First-principles data

When subsurface N_i in Mo(100) (N in its lowest-energy position at depths up to 2.15 Å, 1.3 atoms nm⁻²) is calculated with rev-vdW-DF2 (remark: this method missed its lab check on pure metals; run without spin, though it may be magnetic; reference state: run without spin, though it may be magnetic), the energy difference ΔE with respect to N at the surface adsorption site is 1.99 eV.
When lone niobium adatom on suspended monolayer 1H-MoTe2 with one oxygen dopant replacing an Te atom of the upper face is calculated with rev-vdW-DF2 on r2SCAN+rVV10 geometries (remark: the same calculation in r2SCAN+rVV10 missed its lab check), the Eb at the lowest-energy site, relative to the free atom (positive = bound) is 5.68 eV and the energy of the most strongly bound site measured from the adatom state on the pristine sheet is -3.29 eV.
We ran PBEsol on rescaled r2SCAN geometries on the C-F pair (interstitial C and F off-centre on a vacant Ru site) in Ru (P63/mmc) (96-site supercell) (remark: not checked against measurements; may include binding to the vacancy beside F; the interaction reaches far, so further shells and periodic images may matter; only an order of magnitude, with no vibrational entropy) and found that its log10 of the equilibrium association constant K = [XY]/([X][Y]) in dilute solution at 100 °C (pair and free-solute concentrations per host atom) is 12.1 and its log10 of the equilibrium association constant K = [XY]/([X][Y]) in dilute solution at 400 °C (pair and free-solute concentrations per host atom) is 6.9.
When a C atom (in C2H5Al; bonded to 3 H and C) of the adsorbed product of the step O-H* + O-AlEt2* → (O)2AlEt* + C2H6 (earlier: AlEt3 monomer binds at O-H and loses Et as C2H6) on hydroxylated hexagonal La2O3(0001), with 10.0 OH per nm² (coverage 0.83 per nm²) is calculated with r2SCAN+rVV10 (remark: one of several forms of this termination; the surface is metastable, as it has a lower form; the product may have lower forms), the d(C–H) is 1.10 Å, the length of the C–C bond is 1.54 Å and the perpendicular height above the outermost heavy atom of the adsorbate-free substrate is 2.4 Å.
When an AbC AbC parallel bilayer of CdI2-structured CaCl2 (atomic planes listed from the bottom, A/B/C for anions and a/b/c for cations) is calculated with DFT-LDA (remark: not checked against measurements), the distance from the top atomic plane of the lower layer to the bottom atomic plane of the upper layer is 2.805 Å, the interlayer shear phonon frequency with the layers treated as rigid is 21.0 cm-1 and the interlayer breathing mode frequency in the rigid-layer approximation is 41.4 cm-1.
When diffusion of the interstitial B along the (103)[010] symmetric tilt grain boundary in C11b WSi2 is calculated with r2SCAN meta-GGA (remark: not checked against measurements), the point-defect segregation energy from bulk WSi2 (negative if exothermic) is -1.43 eV.
We ran RPBE on a Si dangling bond (backed by three Si) near the interface of HfO2 on Si(001) (0.6 Å into the Si from interface 1, the upper (001) face of Si against HfO2, total charge 0, reaction: Si-H + H2O → Si-OH + H2) (remark: one path at one site in one model; not checked against measurements) and found that its energy barrier from the initial state to the transition state is 1.59 eV, its reverse activation energy is 1.52 eV and its EFS − EIS is 0.07 eV.
When an In atom (bonded to 5 O; to 6 O without the defect; 2.37 Å from the defect) at an O vacancy holding one H (charge -1; as H on metal; the missing O was bonded to 4 In; nearest metals In at 1.7 Å, In at 2.4 Å, In at 2.5 Å, In at 2.5 Å and Zn at 2.8 Å) in amorphous In-Zn oxide (In:Zn = 2:1) is calculated with HSE06 on r2SCAN geometries (remark: such values missed their lab check, which had only other elements; a learned potential made the glass; it may ionize in a larger cell; metals trap two of the electrons, and in HSE06 such forms are almost never as stable as charge +1; includes a lasting rearrangement of the glass), the ¹¹⁵In C_Q is -69 MHz.
We ran r2SCAN meta-GGA on an O atom (bonded to 2 In and 2 Ga; 3.33 Å from the defect) at an O vacancy holding two H (charge +2; as one H on metal and a hydroxyl; the missing O was bonded to 1 In, 1 Ga and 2 Zn; nearest metals Zn at 1.9 Å, Zn at 2.0 Å, Ga at 2.2 Å, In at 2.4 Å and Ga at 3.5 Å) in amorphous oxide with a metal composition of In:Ga:Zn = 1:4:1 (remark: such values missed their lab check; a learned potential made the glass; the structure isn't a minimum in HSE06) and found that its C_Q(¹⁷O) is -2.56 MHz and its EFG tensor asymmetry is 0.85.
When an O vacancy in the interfacial region between Al2O3 and the In-terminated InP(001) substrate (3.5 Å into the amorphous Al2O3 from interface 1, the upper cation-terminated (001) face of InP against Al2O3, at a site bonded to 3 Al) is calculated with r2SCAN meta-GGA (remark: one site in one model; a metastable level in HSE06; the same calculation in HSE06 missed its lab check), the (+1/0) charge transition level above the VBM of InP is 0.59 eV.
When KTaO3 perovskite ((111) film, +2% epitaxial strain, Cm phase) is calculated with HSE06 on r2SCAN+rVV10 geometries (remark: not checked against measurements), the calculated energy band gap is 3.55 eV.
When Co(CO)4* → Co(CO)3* + CO* on the Co/Si-terminated CoSi(100) surface with 20.5 preadsorbed Co atoms/nm² (surface cell area 1.17 nm²) is calculated with r2SCAN+rVV10//rev-vdW-DF2 (remark: the same calculation in rev-vdW-DF2 missed its lab check on clean surfaces' barriers; the energy of spin polarization is rev-vdW-DF2's; an adsorbed state may be short-lived; it may split as it lands; the slab's lower magnetic state isn't used; the top lies below the separated reactants or products), the intrinsic activation energy of the surface step, from the adsorbed reactant is -0.02 eV.
When C_O with added H near the a-HfO2/a-InGaZnO4 interface (within non-crystalline InGaZnO4, 0.9 Å from interface no. 1) is calculated with TASK (remark: one site in one model; a metastable level in HSE06; the glass itself may hold the carrier; includes a wider rearrangement of the stack; the same calculation in HSE06 missed its lab check), the Et − Ev (+2/+1), a-InGaZnO4 is 2.11 eV and the Et − Ev (0/-1), a-InGaZnO4 is 2.08 eV.
When S on O's site next to W on Hf's site in monoclinic HfO2 (P21/c) (charge +1, spin 1/2, on the O site with 4 Hf at a mean 2.20 Å, about C1 symmetry, nucleus: Hf with 7 O at 2.05 to 2.24 Å, 3.42 Å from the atom with the most spin) is calculated with HSE06 hybrid DFT (remark: hardly checked against measurements for such a metal; the isotropic part lacks core polarization), the ¹⁷⁷Hf principal hyperfine coupling constant (smallest in magnitude) is 22.4 MHz, the ¹⁷⁷Hf HFC principal value Aii (second largest in magnitude) is 23.2 MHz and the hafnium-177 hyperfine interaction tensor eigenvalue farthest from zero is 25.6 MHz.
We ran r2SCAN+rVV10 on SiH2I2 on the wurtzite ZnO (10-10) surface, bare (coverage 0.75 per nm², reacted: split into SiH2I (on O and Zn) and I (on Zn), 1 I-Si bond opened) (remark: not checked against measurements; other products may be lower) and found that its adsorption energy of the reacted state relative to the gas-phase molecule (negative if exothermic) is -3.29 eV.
When vacancy-assisted tungsten migration in HfC (Fm-3m) (substitutional on the Hf site, paired with V_Hf) is calculated with PBEsol on r2SCAN geometries (remark: not checked against measurements), the Eb(solute–vacancy), with Eb > 0 for attraction is 0.64 eV.
When the band of the O-H stretch of hydrogen-bonded OH bonded to Si (one mode per cell) at the reacting site after the step O-HfBr3* + H2S → O-HfBr2(SH)* + HBr (earlier: HfBr4 binds at O-H and loses Br as HBr) on SiO2(101) (α-cristobalite, 4.9 single silanols/nm²) (cell area 1.6 nm²) is calculated with r2SCAN+rVV10 (remark: such values missed their lab check in r2SCAN+rVV10; the product may have lower forms; rough for a hydrogen-bonded group), the fundamental frequency in the Morse oscillator model is 3149 cm-1.
When the N_O–Na_Mg center in periclase (MgO) (charge -1, spin 1/2, about C4v symmetry, nucleus: O with 5 Mg at 2.00 to 2.09 Å and 1 Na at 2.22 Å, 3.11 Å from the atom with the most spin, mean of 4 alike) is calculated with PBEsol on HSE06 geometries, the ¹⁷O isotropic hyperfine coupling constant is -1.88 MHz, the axial component of the ¹⁷O hyperfine tensor, (A∥ − A_iso)/2 is -3.05 MHz, the CQ(¹⁷O) is 1.17 MHz and the net unpaired spin inside the atomic Voronoi polyhedron is 0.018 electrons.
We ran r2SCAN meta-GGA on Pbcn-phase HfO2 with Sr and Ta substituting 6.25% and 12.5% of the cations, respectively (stress-free, Hf26Ta4Sr2O64 SQS supercell, one configuration) (remark: not checked against measurements) and found that its E − E_Pca2_1 is -14.1 meV per formula unit.
We ran HSE06 ΔSCF on r2SCAN geometries on a Zn atom (neighbours O at 1.84, 1.85 and 1.99 Å; nearest metal Ga at 2.96 Å; 2.58 Å from the defect) at an O vacancy (charge +2; the missing O was bonded to 2 Ga and 1 Zn; nearest metals Zn at 2.6 Å, Ga at 2.9 Å, Ga at 3.0 Å, Zn at 3.1 Å and Zn at 3.2 Å) in amorphous In-Ga-Zn oxide (In:Ga:Zn = 1:1:2) (remark: not checked against measurements; a learned potential made the glass; includes a lasting rearrangement of the glass; without the cell's charged background, about 0.2 eV higher per unit of positive charge) and found that its Zn 2p core-level shift (CLS) from the mean Zn binding energy in the pristine film is 0.73 eV.
We ran r2SCAN on r2SCAN+rVV10 geometries on a surface Ga atom (bonded to 5 O; 1.6 Å below the adsorbate-free surface's top heavy atom) beside reacted SiH(NMe2)3 (split into C4H12N2Si (on Ga and O), H (on Ga) and C2H6N (on Ga)) on bare β-Ga2O3 (010) surface (at a coverage of 0.73/nm²) (remark: the surface is metastable, as it has a lower form; other products may be lower) and found that its Q_Bader of Ga (ground state) is 1.92 e and its Bader charge of Ga with the core hole (hole charge included) is 2.28 e.
We ran ωB97M-V/SMD//B3LYP-D4 on Si–N bond cleavage by HF together with H3O⁺ in the silicon nitride cluster model Si(NH2)(OH)2-NHSiH3 in aqueous solution (3 more waters included explicitly, 1 mol dm⁻³ etchant with its components already associated, proceeds associatively) (remark: this method missed its lab check; probably overstates the barrier, as another protonated group would leave first; rough, as its top isn't a saddle; ωB97M-V's Si-N barriers are far below those from measured etch rates) and found that its gas-phase electronic energy component of the Gibbs free energy of activation at 25 °C is 84.3 kJ mol⁻¹, its implicit-solvent correction to the activation free energy at 25 °C is -40.7 kJ mol⁻¹, its zero-point energy contribution to the Gibbs free energy of activation at 25 °C is -14.3 kJ mol⁻¹, its thermal enthalpy component of the free energy barrier at 25 °C is 1.0 kJ mol⁻¹ and its entropic contribution (−TΔS‡) to the Gibbs free energy of activation at 25 °C is -3.8 kJ mol⁻¹.
We ran TASK on N on O's site with added H near the interface of amorphous Al2O3 on amorphous InGa3Zn2O8 (6.3 Å into the amorphous InGa3Zn2O8 from interface 1) (remark: one site in one model; one charge is only metastable; the glass itself may hold the carrier; the passivant doesn't stay bonded at the defect; includes a wider rearrangement of the stack; an unsure charge correction; the same calculation in HSE06 missed its lab check) and found that its Et − Ev (+4/+3), a-InGa3Zn2O8 is 2.99 eV.
We ran r2SCAN meta-GGA on Co_Ti in antiferrodistortive SrTiO3 (N↑ − N↓ equivalent to 1 μB at q = 0 and 2 μB at q = -1, higher-lying local minimum at q = -1) (remark: the spin is unsure; a lower electronic state was found; the carrier changes its orbital on the way; depends on the cell's size; may include a distortion of the host itself; from an extrapolated curve; such barriers missed their lab check, and real ones can be far lower) and found that its classical thermal barrier for electron capture from the 1D configuration-coordinate model, starting charge state 0 is 0.00 eV.